B–O bond cleavage in adsorbed BO on Mo(110), leaving B* and O* | rev-vdW-DF2 | d_TS(B-O), breaking bond: 1.95 Å | magnitude of the imaginary frequency at the transition state in the rigid-slab approximation: 424 cm⁻¹ | net Bader charge of the adsorbate at the transition state: -1.41 e | ZPE(TS) − ZPE(reactant state): -0.05 eV